Simulation summary

formula  symmetry  method  remark  K₂AgAs–K₂AgSb mixing energy (Cmcm endmembers as reference) [meV atom⁻¹]
K₄Ag₂SbAs  Amm2  LDA (VWN)  doubtful: it includes the strain energy of another functional's geometry  3.372